Crystal	Space group	System	Functional	Remark	ω_max(Γ) [cm⁻¹]
Al3PAs2	I-4m2	at 3 GPa	r²SCAN	without LO-TO splitting	450
rhombohedral Be₃Zn₂Te₅	No. 160	-	r²SCAN	without LO-TO splitting	490
tetragonal CdLa₃Y₂	No. 123	-	SevenNet-0 (machine-learned potential)	without LO-TO splitting	102
trigonal CdZn₇S₇Se	No. 156	-	PET-OMAD-S (machine-learned potential)	without LO-TO splitting	336
Ba2ZnO2ClBr	I4mm	-	GGA-PBEsol	without LO-TO splitting	385
orthorhombic Tl₄Au₄Se₂TeS	No. 44	-	GGA-PBEsol	without LO-TO splitting	319
orthorhombic ordered AlP₀.₆As₀.₄	No. 44	at 2 GPa	GGA-PBEsol	without LO-TO splitting	449
AlB4N4P	R3m	-	PET-MAD-S 1.6 (machine-learned potential)	without LO-TO splitting	1156
4H-silver	No. 194	+1.2% uniaxial strain along [11-20]	GFN1-xTB (tight binding)	without LO-TO splitting	166
tetragonal RbK₂ReO₄	No. 82	-0.8% biaxial strain in the (001) plane	LC-ωPBE	without LO-TO splitting	914
rhombohedral SnCd₂Zn₂Te₅	No. 160	-	HSE	without LO-TO splitting	177
monoclinic scandium(III) selenide	No. 15	-	PET-OMAD-S (machine-learned potential)	without LO-TO splitting	301
tetragonal Zr₂ZnGa	No. 123	-	GGA-PBEsol	without LO-TO splitting	215
Ca6SnO8	Fm-3m	-	LDA	without LO-TO splitting	534
Ag2Ga2GeO6	C2/m	-	r²SCAN	without LO-TO splitting	672
rhombohedral ZrSSe	No. 166	-	rev-vdW-DF2	without LO-TO splitting	325
tetragonal TaRu₃Al₂	No. 123	-	PET-MAD-S 1.6 (machine-learned potential)	without LO-TO splitting	402
Ni3O8	R-3	-	GGA-PBEsol	not the ground state; without LO-TO splitting	872
tetragonal TaAgZnIn	No. 99	-	HISS	without LO-TO splitting	201
rhombohedral TaW₄	No. 166	-	EAM (force field)	without LO-TO splitting	204
tetragonal Sr₃Sc₂O₅Te	No. 123	-	SevenNet-l3i5 (machine-learned potential)	without LO-TO splitting	682
hexagonal Sn₂PbSi	No. 187	-1% uniaxial strain along [0001]	r²SCAN	without LO-TO splitting	413
Ga2B2P3Sb	R3m	on the lattice of Al2B2P3Sb	GGA-PBEsol	without LO-TO splitting	731
tetragonal MoPt₂Al	No. 123	-	MACE-MPA-0 (machine-learned potential)	without LO-TO splitting	276
trigonal HfSeTe	No. 156	+2% biaxial strain in the (0001) plane	rVV10	without LO-TO splitting	183
ReFeB2	Amm2	-	HSEsol	doubtful; without LO-TO splitting	759
tetragonal ordered Mg₀.₅Cd₀.₅Sc	No. 123	on the lattice of MgSc2In	r²SCAN	without LO-TO splitting	276
trigonal Cd₃Hg₃Se₅Te	No. 156	-	Stillinger-Weber (force field)	without LO-TO splitting	251
monoclinic AgZrPO₅	No. 15	-	SevenNet-l3i5 (machine-learned potential)	without LO-TO splitting	1022
Ru6ZnSi	P4/mmm	-	PET-OMat-S (machine-learned potential)	without LO-TO splitting	262
orthorhombic Ag₂In	No. 63	+1.5% biaxial strain in the (001) plane, other dimensions held	GGA-PBEsol	doubtful: the k-mesh, or the interpolation on it, may be too coarse; without LO-TO splitting	158
tetragonal MgCu₂GeSe₄	No. 121	-3% uniaxial strain along [001]	r²SCAN	without LO-TO splitting	283